{"formula": "non-crystalline In-Ga oxide of metal composition In:Ga = 3:1", "case": "O atom (bonded to 2 In and 1 Ga; 3.39 Å from the defect) at an O vacancy (charge +2; the missing O was bonded to 2 In and 2 Ga; nearest metals Ga at 2.3 Å, In at 2.3 Å, Ga at 2.4 Å, In at 2.6 Å and Ga at 3.4 Å)", "xc": "r²SCAN", "remark": "not checked against measurements; a learned potential made the glass; includes a lasting rearrangement of the glass; without the cell's charged background, about 0.2 eV higher per unit of positive charge; with the core hole its sign may differ", "O 1s binding energy shift in the initial-state approximation, relative to the O mean in the pristine film [eV]": 0.00, "initial-state O 1s core-level shift (CLS) from the same atom's binding energy in the pristine structure [eV]": 0.13}
{"formula": "amorphous oxide with a metal composition of In:Ga:Zn = 1:1:2", "case": "O atom (bonded to 1 In, 1 Ga and 2 Zn; 3.48 Å from the defect) at interstitial H (charge +1; as a hydroxyl; nearest metals Zn at 2.4 Å, In at 2.6 Å, In at 2.7 Å, Zn at 2.9 Å and Zn at 3.0 Å)", "xc": "r²SCAN", "remark": "not checked against measurements; a learned potential made the glass; without the cell's charged background, about 0.2 eV higher per unit of positive charge; with the core hole its sign may differ", "O 1s binding energy shift in the initial-state approximation, relative to the O mean in the pristine film [eV]": 0.57, "initial-state O 1s core-level shift (CLS) from the same atom's binding energy in the pristine structure [eV]": 0.13}
{"formula": "underdense amorphous InGaZnO4 of density 5.24 g/cm³", "case": "O atom (bonded to 1 In, 1 Ga and 1 Zn; to 1 In, 1 Ga and 2 Zn without the defect; 3.37 Å from the defect) at interstitial H (charge -1; as a hydroxyl; nearest metals Zn at 2.5 Å, Zn at 2.6 Å, In at 2.8 Å, Ga at 2.9 Å and Zn at 3.1 Å)", "xc": "r²SCAN", "remark": "not checked against measurements; a learned potential made the glass; the structure isn't a minimum in HSE06; metals trap two of the electrons, and in HSE06 such forms are almost never as stable as charge +1; without the cell's charged background, about 0.2 eV higher per unit of positive charge; with the core hole its sign may differ", "O 1s binding energy shift in the initial-state approximation, relative to the O mean in the pristine film [eV]": 0.20, "initial-state O 1s core-level shift (CLS) from the same atom's binding energy in the pristine structure [eV]": -0.48}
{"formula": "amorphous In-Zn oxide (In:Zn = 1:3)", "case": "O atom (bonded to 1 In and 3 Zn; 2.49 Å from the defect) at an O vacancy holding one H (charge -1; as H on metal; the missing O was bonded to 2 In and 2 Zn; nearest metals Zn at 1.9 Å, In at 1.9 Å, Zn at 2.1 Å, In at 2.4 Å and Zn at 2.7 Å)", "xc": "r²SCAN", "remark": "not checked against measurements; a learned potential made the glass; it may ionize in a larger cell; metals trap two of the electrons, and in HSE06 such forms are almost never as stable as charge +1; without the cell's charged background, about 0.2 eV higher per unit of positive charge; with the core hole its sign may differ", "O 1s binding energy shift in the initial-state approximation, relative to the O mean in the pristine film [eV]": 0.25, "initial-state O 1s core-level shift (CLS) from the same atom's binding energy in the pristine structure [eV]": -0.11}
{"formula": "amorphous oxide with a metal composition of In:Ga:Zn = 3:1:1", "case": "O atom (bonded to 3 In and 1 Zn; 2.40 Å from the defect) at an O vacancy (charge +2; the missing O was bonded to 4 In; nearest metals In at 2.2 Å, In at 2.6 Å, In at 2.7 Å, In at 3.1 Å and In at 3.6 Å)", "xc": "r²SCAN", "remark": "not checked against measurements; a learned potential made the glass; without the cell's charged background, about 0.2 eV higher per unit of positive charge; with the core hole its sign may differ", "O 1s binding energy shift in the initial-state approximation, relative to the O mean in the pristine film [eV]": 0.33, "initial-state O 1s core-level shift (CLS) from the same atom's binding energy in the pristine structure [eV]": 0.40}
{"formula": "amorphous oxide with a metal composition of In:Ga:Zn = 2:3:1", "case": "O atom (bonded to 1 In and 2 Ga; 3.42 Å from the defect) at interstitial H (charge +1; as a hydroxyl; nearest metals Ga at 2.5 Å, Ga at 2.6 Å, Ga at 2.6 Å, Zn at 2.7 Å and In at 2.8 Å)", "xc": "r²SCAN", "remark": "not checked against measurements; a learned potential made the glass; without the cell's charged background, about 0.2 eV higher per unit of positive charge; with the core hole its sign may differ", "O 1s binding energy shift in the initial-state approximation, relative to the O mean in the pristine film [eV]": -0.24, "initial-state O 1s core-level shift (CLS) from the same atom's binding energy in the pristine structure [eV]": 0.09}
{"formula": "amorphous form of In2O3", "case": "O atom (bonded to 4 In; 2.49 Å from the defect) at two interstitial H from a split H2 (charge 0; as one H on metal and a hydroxyl; the metals nearest to either H are In at 1.9 Å, In at 2.1 Å, In at 2.6 Å, In at 2.6 Å and In at 3.1 Å)", "xc": "r²SCAN", "remark": "not checked against measurements; a learned potential made the glass; includes a lasting rearrangement of the glass; with the core hole its sign may differ", "O 1s binding energy shift in the initial-state approximation, relative to the O mean in the pristine film [eV]": 0.18, "initial-state O 1s core-level shift (CLS) from the same atom's binding energy in the pristine structure [eV]": -0.43}
{"formula": "non-crystalline In-Ga oxide of metal composition In:Ga = 1:2", "case": "O atom (neighbours Ga at 1.86 Å (which has 4 O), Ga at 1.89 Å (4 O), In at 2.17 Å (6 O)), sample 7, generated by quenching, no defect introduced", "xc": "r²SCAN", "remark": "not checked against measurements; a learned potential made the glass", "O 1s binding energy shift in the initial-state approximation, relative to the O mean in the pristine film [eV]": 0.17}
{"formula": "amorphous oxide with a metal composition of In:Ga:Zn = 1:4:1", "case": "O atom (bonded to 1 In, 2 Ga and 1 Zn; 3.99 Å from the defect) at interstitial H (charge -1; as H on metal; nearest metals Ga at 1.7 Å, Zn at 1.9 Å, Zn at 2.6 Å, Ga at 3.1 Å and Ga at 3.3 Å)", "xc": "r²SCAN", "remark": "not checked against measurements; a learned potential made the glass; usually not the lowest form at this charge; without the cell's charged background, about 0.2 eV higher per unit of positive charge; with the core hole its sign may differ", "O 1s binding energy shift in the initial-state approximation, relative to the O mean in the pristine film [eV]": 0.74, "initial-state O 1s core-level shift (CLS) from the same atom's binding energy in the pristine structure [eV]": 0.05}
{"formula": "amorphous oxide with a metal composition of In:Ga:Zn = 1:3:6", "case": "O atom (bonded to 2 Ga and 2 Zn; 3.91 Å from the defect) at an O vacancy (charge 0; the missing O was bonded to 2 Ga and 1 Zn; nearest metals Ga at 1.0 Å, Ga at 2.0 Å, Zn at 2.4 Å, Zn at 3.1 Å and Zn at 3.6 Å)", "xc": "r²SCAN", "remark": "not checked against measurements; a learned potential made the glass; with the core hole its sign may differ", "O 1s binding energy shift in the initial-state approximation, relative to the O mean in the pristine film [eV]": 1.16, "initial-state O 1s core-level shift (CLS) from the same atom's binding energy in the pristine structure [eV]": 0.04}
{"formula": "non-crystalline Ga-Zn oxide of metal composition Ga:Zn = 1:5", "case": "O atom (bonded to 1 Ga and 2 Zn; to 1 Ga and 3 Zn without the defect; 3.53 Å from the defect) at an O vacancy (charge 0; the missing O was bonded to 4 Zn; nearest metals Zn at 1.5 Å, Zn at 1.7 Å, Zn at 2.4 Å, Zn at 2.9 Å and Zn at 3.0 Å)", "xc": "r²SCAN", "remark": "not checked against measurements; a learned potential made the glass; includes a lasting rearrangement of the glass; with the core hole its sign may differ", "O 1s binding energy shift in the initial-state approximation, relative to the O mean in the pristine film [eV]": 0.01, "initial-state O 1s core-level shift (CLS) from the same atom's binding energy in the pristine structure [eV]": 0.13}
{"formula": "amorphous oxide with a metal composition of In:Ga:Zn = 2:1:3", "case": "O atom (bonded to 1 In, 1 Ga and 1 Zn; 2.93 Å from the defect) at interstitial H (charge -1; as a hydroxyl; nearest metals Zn at 2.5 Å, Zn at 2.6 Å, In at 2.8 Å, Ga at 3.0 Å and In at 3.2 Å)", "xc": "r²SCAN", "remark": "not checked against measurements; a learned potential made the glass; it may ionize in a larger cell; metals trap two of the electrons, and in HSE06 such forms are almost never as stable as charge +1; includes a lasting rearrangement of the glass; without the cell's charged background, about 0.2 eV higher per unit of positive charge; with the core hole its sign may differ", "O 1s binding energy shift in the initial-state approximation, relative to the O mean in the pristine film [eV]": 0.14, "initial-state O 1s core-level shift (CLS) from the same atom's binding energy in the pristine structure [eV]": 0.28}